Calculated properties

| formula | space group | method | result |
|---|---|---|---|
| Pt3 Rb2 Te4 | Fmmm, #69 | r2SCAN+rVV10 | volume per atom 30.9 Å³/atom |
| As3 Mo2 | C2/m, #12 | r²SCAN | average interband contribution to Im(ε) in the 800–2500 nm range 26 |